With r2SCAN, we obtain for orthorhombic Be$_{3}$Ac$_{4}$O$_{9}$ (#19) a shear modulus of 31 GPa and a Young's modulus of 81 GPa. With r2SCAN with the RPA's correction, we obtain for a neutral O vacancy in Cu6ZnO8 (Fm-3m) an energy of a vacancy of O with the RPA's correction of 1.37 eV. Calculations on substitutional As on the Se site (As$_{\mathrm{Se}}$) in enargite-type copper selenophosphate with the study of a defect (r2SCAN, against HSE06's band edges) yield a defect's formation energy in mid-gap, under the growth that favours it of 0.87 eV. With r2SCAN, we obtain for a neutral Cu vacancy in Hf3Pt2CuInSn2 (P3m1) a change of the net moment by a vacancy of 0.00 μB. Calculations on rhombohedral PbC$_{2}$O$_{6}$ (#148) with r2SCAN yield a calculated band gap of 1.9 eV. Calculations on monoclinic CuLuS$_{2}$ (#12) with r2SCAN+rVV10 yield a formation energy of -1.5 eV per atom. Calculations on triclinic Ga$_{4}$Hf$_{12}$Y$_{6}$N$_{9}$(010) surface (#2) with r2SCAN yield a surface energy of 2.0 J/m². With HSE06, we obtain for tetragonal Al$_{2}$ZnSiP$_{4}$ (#121) a calculated least direct gap of 2.15 eV. With r2SCAN+rVV10, we obtain for Cs2HfS3 (Cmcm) a bulk modulus of 28 GPa. With r2SCAN, we obtain for hexagonal RbLaO$_{4}$C (#187) a volume of 16 Å³ per atom. With r2SCAN, we obtain for tetragonal ZrTe$_{2}$O$_{6}$(001) surface (#92) an adsorption energy of H2O of -0.75 eV. Calculations on the (100) surface of CuCdZnTe3 (Cm) with r2SCAN+rVV10 yield a surface energy of 0.5 J/m². With PBEsol, we obtain for Mo7Tc2Pb (Cmcm) a density of 10.92 g/cm³, an energy above competing phases of 69 meV/atom and a states at Fermi level of 0.61 per eV per atom. Calculations on CsRbTl2Te4 (I422) with r2SCAN+rVV10 yield a formation energy of -0.7 eV per atom. With r2SCAN, we obtain for Gd2BeB2O7 (P-421m) a formation energy of -3.2 eV per atom. Calculations on LaSc7In8F48 (R3) with r2SCAN0 yield a density of 3.69 g/cm³ and an energy above competing phases of 19 meV/atom.